First-principles data

Cu (Fm-3m), interstitial C atom (C_i), under 1 bar each of CH4 and H2, if no compound forms by PBEsol on rescaled r²SCAN geometries (remark: the same calculation in r2SCAN missed its lab check on heats of solution) → log10 of the equilibrium concentration of dissolved C in atoms per host atom at 100 °C -42.6, log10 of the equilibrium concentration of dissolved C in atoms per host atom at 400 °C -21.3, log10 of the equilibrium concentration of dissolved C in atoms per host atom at 800 °C -11.2
Sb on pristine free-standing 1L h-BN (single atom), at the transition state for passing through by r²SCAN+rVV10 → atom-to-midplane distance of the sheet 0.08 Å, Bader effective charge of Sb, positive for electron loss 0.69 e, Hirshfeld magnetic moment of Sb 0.59 μB, net spin moment 1 μB, minimum Sb–N distance 2.02 Å, minimum Sb–B distance 2.10 Å
interstitial O in a stack of monoclinic ZrO2(010) between TiN(001) electrodes with 5.5 more O per nm², 4.3 Å from the electrode's outer plane at interface 1, in the monoclinic ZrO2, 9.2×10¹³ per cm² by DFT-HSE06 (remark: one site in one model; the defect moves or rebonds away from this site) → Bader electron transfer from the defect to the electrode -1.01, shortest bond length of the O atom, to Zr 2.07 Å, Bader effective charge of the O atom (negative = electrons gained) -1.35 e
fluorinated monoclinic HfO2(-111), with 18.3 F per nm², surface F atom (bonded to 3 Hf; 1.4 Å below the surface's top heavy atom; one of 3 alike) by HSE06 ΔSCF on r²SCAN+rVV10 geometries (remark: its lab check passed, but had no case like this; the surface is metastable, as it has a lower form) → F 1s BE (vs. E_vac, one-point calibration to experiment) 693.93 eV
NH3-promoted cleavage of the Si–F bond by H2O in aqueous Si(OSiH3)3–F (a model cluster for fluorinated SiO2), 3 further explicit waters, etchant at 1 mol/L, associative path by B3LYP-D4/C-PCM (remark: this method missed its lab check) → Gibbs free energy at 25 °C of the upper point relative to the lower point (points taken from the ωB97M-V barrier) 54.4 kJ/mol
α-cristobalite SiO2(101) with 4.9 Si-CH3 per nm², O atom (in CO; bonded to C) of reacted CO (turned into C2H3O (with CH3 from the slab, on Si)), coverage 0.61 per nm² by r²SCAN+rVV10 (remark: other products may be lower) → bond length d(O-C) 1.22 Å, vertical distance above the highest heavy atom of the adsorbate-free surface 0.0 Å
clean AlN(10-10), surface N atom (bonded to 3 Al, and to C of the adsorbate; level with the adsorbate-free surface's top heavy atom) beside intact adsorbed C2H4, coverage 1.08 per nm² by r²SCAN on r²SCAN+rVV10 geometries → ground-state Bader charge of N -1.95 e, final-state Bader charge of N, including the core-hole charge -1.54 e
hydrogen at a Σ5 coincidence-site-lattice symmetric tilt boundary in fcc Rh, (210) plane and [001] tilt axis, interstitial, 6.19 solute atoms per nm² by r²SCAN + Landauer transport (remark: this method missed its lab check on pure metals' clean boundaries; may not be converged) → segregation-induced change in GB specific resistance 0.011 fΩ m², specific resistance (resistance × area) 0.320 fΩ m², mean electron reflectivity 43.0 %, ballistic Landauer conductance per unit area 1.343 ×10¹⁵ S/m²
reaction Ni(CH2CHCH2)(Cp)* → Ni(Cp)* + CH2CHCH2* on Si-terminated NiSi2(111) by harmonic transition-state theory on r²SCAN+rVV10//rev-vdW-DF2 (remark: the same calculation in rev-vdW-DF2 missed its lab check on barriers; DFT didn't follow the whole path) → 200 °C forward rate constant, log10(k/s⁻¹) 9.5, 300 °C forward rate constant, log10(k/s⁻¹) 10.3, 400 °C forward rate constant, log10(k/s⁻¹) 10.8, log10 k_b (s⁻¹ per site, unit coverages) at 300 °C 0.0, log10 of the fraction of gas-phase collisions with the surface that lead to reaction at 300 °C 0.0
gas-phase reaction Hf(OMe)4(NMe3) → Hf(OMe)4 + NMe3 by PBE0-D3(BJ) (remark: not checked against measurements) → bond dissociation enthalpy (BDE) at 298 K 67.7 kJ/mol, ΔS of reaction at T = 298 K and p = 1 bar 168 J/(mol K)
loss of Cl⁺ from gas-phase CHCl2I⁺ leaving neutral CHClI by ωB97M-V//ωB97X-D3(BJ) (remark: not checked against measurements) → fragmentation energy at 0 K 6.41 eV
ZnInGaO4 (R3m), Be on In's site by r²SCAN with HSE06 band edges (remark: a charge may not be stable; the carriers may be the host's own; the host's gap may be too narrow; the carriers probably lie mostly on the host's atoms; this method missed its lab check) → (2+/3+) level relative to the valence band maximum 0.18 eV, (2+/3+) level's depth below the conduction band minimum 2.85 eV
zinc-blende SiGe (F-43m), vacancy of Ge next to interstitial F, an ordered alloy, charge -1, spin 1, about Cs symmetry, nucleus: Si with 4 Ge at 2.39 to 2.40 Å, 2.39 Å from the atom with the most spin, mean of 2 alike by DD-PBE0 on HSE06 geometries → atomic spin population (Voronoi partitioning) 0.039 electrons
bare Pt(111), C atom (in C9H9O3Ru; bonded to 2 H, C and Ru; C-C 1.43 Å, C-Ru 2.18 Å) of the adsorbed product of the step Ru(dmbd)(CO)3 → C9H9O3Ru* + H* (Ru(dmbd)(CO)3 dissociates at a C-H bond of one of the diene's methyls; dmbd = 2,3-dimethylbutadiene), coverage 0.94 per nm² by PBEsol ΔSCF on r²SCAN+rVV10 geometries (remark: its lab check passed, but had no case like this; the program warned about the relaxation's electronic state; the product may have lower forms; a charge-transfer final state, so the main line may lie higher) → C 1s XPS peak position on a Fermi-referenced binding-energy scale calibrated with one measured line 284.03 eV
transition state in the aqueous cleavage of the Ge-H bond of GeH2(SiH3)-H (a cluster model of SiGe) by HF, 3 further explicit waters, etchant at 1 mol/L, direct path with no adduct; at this point: Ge-F forms, Ge-H breaks and 4 H transfers by B3LYP-D4/C-PCM → Ge–H distance to the leaving group 1.805 Å, magnitude of the unstable-mode frequency 1133 cm^-1, d(Ge–F) of the forming bond 2.061 Å, entering group–reaction centre–leaving group angle 176 °
rearranged bare β-Ga2O3(010) after 2-for-1 replacement of oxygen by fluorine (0.7 O replaced per nm²), reaction O(surface) + 2 HF(g) → 2 F(surface) + H2O(g), 1.37 nm² cell by RPBE//r²SCAN+rVV10 (remark: not checked against measurements; a rebuilt layer, which a real surface needn't reach) → cumulative average reaction energy up to this coverage, starting from zero -1.62 eV
Si(100)-(2×1), with one H on each dimer atom, Cl atom (bonded to Si of the surface; one of 2 alike) of reacted Cl2 (split into 2 × Cl (on Si)), coverage 0.85 per nm² by r²SCAN ΔSCF on r²SCAN+rVV10 geometries (remark: not checked against measurements; other products may be lower) → Cl 2p3/2 core-level shift (CLS) from Cl bonded to Cl in the free Cl2 molecule -4.01 eV, Cl 2p3/2 initial-state shift vs Cl bound to Cl in gaseous Cl2 -1.59 eV, final-state relaxation contribution to the Cl 2p3/2 chemical shift referenced to Cl bonded to Cl in the free Cl2 molecule -2.42 eV
amorphous InGaZnO_x (In/Ga/Zn molar ratio 1/1/4), Zn atom (bonded to 4 O at 1.95 to 2.02 Å), defect-free, quenched sample 3 by DFT-r2SCAN (remark: such values missed their lab check; a learned potential made the glass) → ⁶⁷Zn NMR quadrupolar coupling parameter C_Q 16.4 MHz, electric-field-gradient (EFG) asymmetry η 0.26
dissociation of adsorbed CHCHCHC into adsorbed CCHCHC and H on the N/Ti-terminated TiN(100) surface by harmonic transition-state theory on optB88-vdW//rev-vdW-DF2 (remark: the same calculation in rev-vdW-DF2 missed its lab check on barriers) → 200 °C forward rate constant, log10(k/s⁻¹) -2.5, 300 °C forward rate constant, log10(k/s⁻¹) 0.1, 400 °C forward rate constant, log10(k/s⁻¹) 1.9, log10 k_b (s⁻¹ per site, unit coverages) at 300 °C 9.2
non-defect O atom near the interface of a-InGa3Zn2O8 with an a-Al2O3 overlayer, 0.7 Å into the amorphous Al2O3 from interface 1, total charge +1, reaction: O-H → H on another O, sought towards the channel's middle by r²SCAN + harmonic transition-state theory (remark: one path at one site in one model; only H's modes are counted; no tunnelling; not checked against measurements) → k_r,H/k_r,D at 125 °C 3.5, k_r,H/k_r,D at 400 °C 2.2
ordered Hf0.5Zr0.5O2 (Pc), interstitial Co atom (Co_i), an ordered alloy, in the lowest form on its migration path by DFT-HSE06 (remark: a rival form or path lies close; not checked against measurements) → relaxation volume of the defect with charge 0 8.8 Å^3
gas-phase electron-impact dissociative ionization SnF3I + e⁻ → F⁺ + SnF2I + 2e⁻ by r²SCAN-D4//ωB97X-D3(BJ) (remark: not checked against measurements) → thermochemical threshold E_th(0 K) 21.98 eV
3-layer stack of MoSi2N4 in AbBcBbA BcCaCcB AbBcBbA stacking, sites lettered from the bottom, anions in capitals by r²SCAN+rVV10 (remark: not checked against measurements) → CBM weight on layer 2 from the bottom 100 %, CBM weight on layer 3 from the bottom 0.00 %
self-trapped-hole peroxide state (q = +2) in a-In-Ga-Zn-O with In:Ga:Zn = 2:1:1, on atoms within a few Å of an O site at the top of the valence band, originally bonded to Zn at 1.98 Å, In at 2.15 Å, In at 2.17 Å, In at 2.32 Å, Fermi level at the conduction band minimum, against the perfect film by DFT-HSE06 (remark: a learned potential made the glass; not checked against measurements, and a related check on crystals missed; one site in one model) → ΔE_f (charge +2) 2.23 eV